{"formula": "CaCu2Zn2", "sg": "I4/mmm", "xc": "r²SCAN", "average Bader charge of Ca [e]": 1.42, "average Bader charge of Cu [e]": -0.50, "average Bader charge of Zn [e]": -0.21}
{"formula": "Y2RuAg", "sg": "Fm-3m", "xc": "r²SCAN", "average Bader volume of Y [Å3]": 15.6, "average Bader volume of Ru [Å3]": 29.6, "average Bader volume of Ag [Å3]": 24.9}
{"formula": "AgAu2Bi2", "sg": "P4/mbm", "xc": "r²SCAN", "volume-normalised absorption cross-section of a small spherical particle in water over 400–700 nm [μm²/μm³]": 12, "volume-normalised absorption cross-section of a small spherical particle in water over 700–1350 nm [μm²/μm³]": 3.6}
{"formula": "LaYCo4B4", "sg": "P4/mmm", "xc": "r²SCAN", "real dielectric function ε_1(633 nm)": 2.1, "ε″(633 nm)": 17}